compound; system; theory; remark; result
aqueous cleavage of the Ge-H bond of GeH(GeH3)2-H (a cluster model of germanium) by water (helped by H3PO4); microsolvated by 3 additional H2O, c(etchant) = 1 mol/L, direct path without an adduct; ωB97M-V/C-PCM//B3LYP-D4; "this method missed its lab check; ωB97M-V's barriers for Ge and SiGe are far above those from measured etch rates"; "effective activation Gibbs energy at 25 °C (maximum rise above the lowest preceding minimum, reactants included) 174.5 kJ mol⁻¹; lg(k/s⁻¹) per bond from Eyring theory at 25 °C and c(etchant) = 1 mol/L -17.8"
aqueous cleavage of the Si-B bond of SiH2(OH)-BH3⁻ (a cluster model of boron-doped silicon) by water; in pure water, 3 extra waters treated explicitly, direct reaction without adduct formation, not the most favorable pathway found; ωB97M-V/SMD//B3LYP-D4; this method missed its lab check; effective activation Gibbs energy at 25 °C (maximum rise above the lowest preceding minimum, reactants included) 146.9 kJ mol⁻¹
H2SO4-assisted hydrolysis of the Si–N bond in the silicon nitride cluster model Si(NH2)2F-NHSiH3 in aqueous solution; 3 extra explicit H2O, [preassociated etchant] = 1 M, associative mechanism; r2SCAN-D4/SMD//B3LYP-D4; "this method missed its lab check; probably overstates the barrier, as another protonated group would leave first; ωB97M-V's Si-N barriers are far below those from measured etch rates"; "effective activation Gibbs energy at 25 °C (maximum rise above the lowest preceding minimum, reactants included) 70.4 kJ mol⁻¹; log10 of the reaction rate per bond in 1/s from the Eyring equation at 25 °C with the preassociated etchant complex at 1 M 0.5"
the aqueous cleavage of the In-O bond of In(OH)F(H2O)-OIn(OH)2(H2O) (a cluster model of In2O3) by water; 3 further explicit waters, in pure water, hydrolysis; ωB97M-V/C-PCM//B3LYP-D4; "this method missed its lab check; the metal has fewer neighbors than in many solids, so may react far more easily than its film; the metal may hold too few waters; ωB97M-V's barriers on metals are below measured ones; forms with a further bridge, which can be much lower, were left out"; "effective activation Gibbs energy at 25 °C (maximum rise above the lowest preceding minimum, reactants included) 55.9 kJ mol⁻¹; log10 of the Eyring rate constant per bond (s⁻¹) in pure water at 25 °C 3.0"
aqueous cleavage of the Si-O bond of Si(OH)-O at a corner of the cage Si4O6, whose other corners bear H (a cluster model of SiO2) by water; model with 3 extra explicit waters, reacting associatively in pure water; ωB97M-V/C-PCM//B3LYP-D4; this method missed its lab check; "effective activation Gibbs energy at 25 °C (maximum rise above the lowest preceding minimum, reactants included) 72.0 kJ mol⁻¹; log10 of the Eyring rate constant per bond (s⁻¹) in pure water at 25 °C 0.2"
the aqueous cleavage of the Ge-H bond of GeH(GeH3)2-H (a cluster model of germanium) by OH⁻ with N(CH3)4⁺; 3 further explicit waters, etchant at 1 mol/L, its parts already together, an alternative to the lowest path found, direct path with no adduct; r2SCAN-D4/SMD//B3LYP-D4; "this method missed its lab check; ωB97M-V's barriers for Ge and SiGe are far above those from measured etch rates"; effective activation Gibbs energy at 25 °C (maximum rise above the lowest preceding minimum, reactants included) 113.4 kJ mol⁻¹
Ge–Si oxidation reaction between HO2⁻ and the GeH2(SiH3)–SiH3 molecular cluster model of SiGe in aqueous solution; with 6 extra water molecules treated explicitly, 1 mol L⁻¹ etchant, oxidation via a multistep mechanism; ωB97M-V/SMD//B3LYP-D4; "this method missed its lab check; ωB97M-V's barriers for Ge and SiGe are far above those from measured etch rates"; "effective activation Gibbs energy at 25 °C (maximum rise above the lowest preceding minimum, reactants included) 52.3 kJ mol⁻¹; lg(k/s⁻¹) per bond from Eyring theory at 25 °C and c(etchant) = 1 mol/L 3.6; decimal logarithm of the second-order Eyring rate coefficient per bond in dm³ mol⁻¹ s⁻¹ at 25 °C and infinite dilution 3.6"
the aqueous cleavage of the Si-N bond of Si(OH)F2-NHSiH3 (a cluster model of silicon nitride) by HF with H3O⁺; 3 further explicit waters, etchant at 1 mol/L, its parts already together, associative path; ωB97M-V/SMD//B3LYP-D4; "this method missed its lab check; ωB97M-V's Si-N barriers are far below those from measured etch rates"; "effective activation Gibbs energy at 25 °C (maximum rise above the lowest preceding minimum, reactants included) 47.1 kJ mol⁻¹; log10 of the reaction rate per bond in 1/s from the Eyring equation at 25 °C with the preassociated etchant complex at 1 M 4.5"